First-principles data

Task: estimate the DD-PBE0 on HSE06 geometries result for technetium on the gallium site in ZnGaInO4 (P2/m) (Ga and Zn ordered in rows, charge +3, spin 1/2, about Cs symmetry, nucleus: In with 6 O at 2.11 to 2.37 Å, 3.7 Å from the atom with the most spin, mean of 2 alike) (remark: the isotropic part lacks core polarization).
Answer: isotropic part of the ¹¹⁵In hyperfine interaction 5.97 MHz and ¹¹⁵In anisotropic HF coupling A_aniso (A∥ = A_iso + 2A_aniso) 1.01 MHz

Task: estimate the HSE06 result for O_i–O_i in bixbyite In2O3 (Ia-3) (charge +1, spin 1/2, about C1 symmetry, nucleus: In with 6 O at 2.13 to 2.24 Å, 4.89 Å from the atom with the most spin) (remark: the isotropic part lacks core polarization).
Answer: isotropic part of the ¹¹⁵In hyperfine interaction -3.85 MHz and ¹¹⁵In anisotropic HF coupling A_aniso (A∥ = A_iso + 2A_aniso) 0.51 MHz